When MgCdTe2 in R3m is calculated with HSE, the calculated bandgap is 2.08 eV.
When the ZnCu2Mg4 (0001) surface in R-3m (film 7.0 angstroms in thickness) is calculated with N12, the vacuum work function is 3.15 eV.
We ran r²SCAN on the Ni5Ge (0 1 0) surface in Cmmm (film 5.2 angstroms in thickness) and found that its density of electronic states g(E) within roughly 0.2 eV on either side of the Fermi level is 0.926 states/eV per atom, its spin polarisation near the Fermi level is -61.14 % and its largest on-site spin moment is 0.460 Bohr magnetons.
When a neutral Mg-on-Mn antisite defect (site 1 of 2) in Mn2MgP2O8F2 in P1 (simulation box of 30 atoms) is calculated with r2SCAN+rVV10, the calculated largest gap near E_F is 0.768 eV and the calculated E_gap (HOMO-LUMO) is 0.768 eV.
When S-site Se in Ag2AuS2 in I4/mmm (site fraction 1/10) is calculated with HISS, the density of electronic states g(E) within roughly 0.4 eV on either side of the Fermi level is 0.184 states/eV per atom.
When Zn2Mg9Sr3 in Immm is calculated with HSE, the density of electronic states g(E) within roughly 0.4 eV on either side of the Fermi level is 0.483 states/eV per atom.
We ran PBEsol+D3(BJ) on Al-site Mg (site 1 of 3) in Al5GaAs4Sb2 in P2 (site fraction 1/10) (remark: doubtful: it includes the strain energy of another functional's geometry) and found that its ΔE_sub is 0.48 eV.
When the (10-10) surface of La3In2Ga in P-3m1 (18.8 Å film) is calculated with HSE, the density of electronic states g(E) within roughly 0.2 eV on either side of the Fermi level is 0.369 states/eV per atom.
When the Ag2AuMg3 (1 1 0) surface in P4/mmm (film 9.3 angstroms in thickness) is calculated with r²SCAN (remark: doubtful), the density of electronic states g(E) within roughly 0.2 eV on either side of the Fermi level is 0.295 states/eV per atom.
We ran HSE on PbKF2Br in Cmcm and found that its calculated bandgap is 5.12 eV.
We ran HSE on the Zn2Lu (1 1 0) surface in Imma (film 7.3 angstroms in thickness) and found that its density of electronic states g(E) within roughly 0.2 eV on either side of the Fermi level is 0.423 states/eV per atom.
We ran GAM on AlZrSc2C in P4/mmm and found that its bulk elastic modulus is 121 GPa.